Calculated properties

## MgAu8Al2 [#12]
r2SCAN results
intensity reflection coefficient at 450 nm: 64 %
intensity reflection coefficient at 550 nm: 72 %
intensity reflection coefficient at 633 nm: 73 %
intensity reflection coefficient at 650 nm: 74 %

## YbRuIrGe2 [#119]
r2SCAN results
intensity reflection coefficient at 450 nm: 41 %
intensity reflection coefficient at 550 nm: 46 %
intensity reflection coefficient at 633 nm: 47 %
intensity reflection coefficient at 650 nm: 47 %

## LaCu2In2 [#139]
r2SCAN results
intensity reflection coefficient at 450 nm: 45 %
intensity reflection coefficient at 550 nm: 53 %
intensity reflection coefficient at 633 nm: 56 %
intensity reflection coefficient at 650 nm: 55 %

## SrRhGa4 [#63]
r2SCAN results
intensity reflection coefficient at 450 nm: 61 %
intensity reflection coefficient at 550 nm: 66 %
intensity reflection coefficient at 633 nm: 69 %
intensity reflection coefficient at 650 nm: 69 %

## K3Ag2SnCl9 [#164]
r2SCAN+rVV10 results
intensity reflection coefficient at 450 nm: 13 %
intensity reflection coefficient at 550 nm: 12 %
intensity reflection coefficient at 633 nm: 11 %
intensity reflection coefficient at 650 nm: 12 %

## ordered MgGa1.5Al1.5 [#47]
r2SCAN results
intensity reflection coefficient at 450 nm: 87 %
intensity reflection coefficient at 550 nm: 86 %
intensity reflection coefficient at 633 nm: 85 %
intensity reflection coefficient at 650 nm: 85 %

## AgCuS4 [#13]
r2SCAN results
intensity reflection coefficient at 450 nm: 21 %
intensity reflection coefficient at 550 nm: 18 %
intensity reflection coefficient at 633 nm: 36 %
intensity reflection coefficient at 650 nm: 38 %

## ScNbGa [P4/nmm]
r2SCAN results
intensity reflection coefficient at 450 nm: 51 %
intensity reflection coefficient at 550 nm: 56 %
intensity reflection coefficient at 633 nm: 57 %
intensity reflection coefficient at 650 nm: 59 %